formula	space group	theory	density [g/cm³]	energy above competing phases [meV/atom]	cohesive energy [eV/atom]	states at Fermi level [per eV per atom]
Sc5Ge3	P63/mcm	r2SCAN	4.57	-107	4.89	0.55